(101) surface of α-cristobalite SiO₂ with 4.9 Q³ silanols/nm², band of the bend of OH bonded to Si (mixed with the Si-O stretch of OH bonded to Si; motion of the slab's own bonds; 3 modes per cell) at the reacting site after the step O-H* + HfBr4 → O-HfBr3* + HBr, 1.6 nm² surface cell by DFT-PBEsol (remark: not checked against measurements; the product may have lower forms; less sure, as it couples to atoms that were held; rough, from few k-points) -> per-cell infrared absorption intensity summed over x and y in the surface plane 640 km/mol
otherwise clean Si(001)-2×1, band of the bend of GeH bonded to three Si (2 modes per cell) at the reacting site before the step Cl* + H* → HCl(g) (at the two atoms of one dimer (Si-Cl and Ge-H)), 2.4 nm² cell by r2SCAN+rVV10 (remark: not checked against measurements) -> IR intensity per cell with the field normal to the surface 5.1 km/mol
β-Si₃N₄(0001) with 6.0 NH₂/nm² and 6.0 NH/nm², band of the wag of NH2 bonded to Hf (mixed with the torsion of NH2 bonded to Hf; the higher in wavenumber of 2 such; one mode per cell) at the reacting site after the step N-Hf(NH2)(NMe2)2* + NH3 → N-Hf(NH2)2(NMe2)* + HNMe2 (earlier: Hf(NMe2)4 binds at N-H and loses NMe2 as HNMe2, then NH3 replaces the grafted group's NMe2 with NH2, releasing HNMe2), 1.5 nm² surface cell by r2SCAN+rVV10 (remark: not checked against measurements; the product may have lower forms) -> IR intensity per cell with the field normal to the surface 15 km/mol